Computed values

crystal	space group	system	method	result
cinnabar-type mercury selenide	-	Si_{Se}, 1 out of 12	r2SCAN+D3(BJ)	cell length a 4.286 angstrom; c-axis length 9.675 angstrom; average bond length at the dopant site (2 nearest neighbors) 2.462 angstrom; ΔV/V (per-atom volumes) -2.253 %
TiCo	Pm-3m	V substituting for Co, 1 in 16	PBEsol	cell length a 2.945 angstrom; average bond length at the dopant site (8 nearest neighbors) 2.554 angstrom; ΔV/V (per-atom volumes) 0.432 %